DFT results

Compound, Case, Functional, Remark, Drift-momentum loss fraction 1 − p on electron scattering (specular = 0), "Current-direction-averaged slope of film resistivity versus inverse thickness per surface, thick-film limit [μΩ cm nm]", "Surface-scattering contribution to the resistivity–thickness product per surface, thick-film limit, current along [1-10] [μΩ cm nm]", "Surface-scattering contribution to the resistivity–thickness product per surface, thick-film limit, current along [001] [μΩ cm nm]", "Diffuse fraction (1 − p) for the unrelaxed atomic positions, 0 for mirror-like reflection", "Slope of film resistivity versus inverse thickness per surface, thick-film limit, if surface scattering were fully diffuse [μΩ cm nm]"
"C11b MoSi2(110) with a flat, clean surface", primitive surface cell, LAK + Boltzmann transport, the same calculation in r2SCAN missed its lab check on pure metals, 0.000, 0.00, 0.00, 0.00, 0.000, 105.72